Computed values

| Crystal | Space group | experimental value | Functional | E_form [eV per atom] |
|---|---|---|---|---|
| orthorhombic Ti₃NaF₁₀ | #43 | - | r²SCAN+U | -3.60 |
| monoclinic AgYYbS₃ | #12 | - | DFT (r2SCAN) | -1.81 |
| monoclinic Fe₂Hf₂Si₂C | #12 | - | DFT (r2SCAN) | -0.56 |
| Ag2MnSnTe4 | Pmn21 | - | r²SCAN+rVV10 | -0.23 |
| rhombohedral Rh₄LaO₈ | #166 | - | DFT (r2SCAN) | -1.42 |
| La3Sn5 | Cmcm | - | DFT (r2SCAN) | -0.79 |
| K2B4O5(OH)4 | Pbcn | - | DFT (r2SCAN) | -2.10 |
| tetragonal Al₅CrZr | #123 | - | DFT (r2SCAN) | -0.27 |
| Sc2Pt3Sn | P-3m1 | - | DFT (r2SCAN) | -1.07 |
| BaAuBi3 | Pmn21 | - | r²SCAN+rVV10 | -0.45 |
| CH5N5O6PbS | P-1 | - | r²SCAN+rVV10 | -0.41 |
| monoclinic Rh₃Ni₇ | #12 | - | DFT (r2SCAN) | 0.01 |
| orthorhombic Cu₆La₂Sr₂Ba₂O₁₃ | #42 | - | r²SCAN+U | -2.11 |
| rhombohedral GaAu₄Mg₂Ca | #166 | - | DFT (r2SCAN) | -0.53 |
| rhombohedral Zn₉ZrHf₂ | #166 | - | DFT (r2SCAN) | -0.27 |
| Lu2Mn2O7 | Fd-3m | - | r²SCAN+U | -2.89 |
| tetragonal Sn₃Ca | #99 | Sn3Ca (Pm-3m): formation enthalpy -180 kJ/mol | DFT (r2SCAN) | -0.36 |
| Hf5Bi4 | I4/m | - | r²SCAN+rVV10 | -0.23 |
| monoclinic ordered Zr₀.₅Ti₁.₅Ni | #12 | - | DFT (r2SCAN) | -0.21 |
| orthorhombic TaTlK₂O₄ | #42 | - | DFT (r2SCAN) | -2.18 |
| hexagonal Nd₂OSeF₂ | #176 | - | DFT (r2SCAN) | -3.69 |
| orthorhombic CuPt₃Mn₂ | #47 | - | DFT (r2SCAN) | -0.58 |
| monoclinic Zn₂₂Ir₃ | #12 | - | DFT (r2SCAN) | -0.19 |
| Mn2BrF3 | P-3m1 | - | r²SCAN+U+rVV10 | -2.43 |